Calculated properties

Formula	System	Theory	Remark	Stable charge across the gap of Si [e]
regular Si-Si bond with added 2 F near the interface of SiO2 on Si(001) (model 2)	in the silicon, 1.9 Å away from interface 1	DFT-HSE06	one site in one model; shallow levels aren't counted	0.00